DFT results

Ca6VSO7 (F-43m) / PBEsol / volume: 14.9 Å³ per atom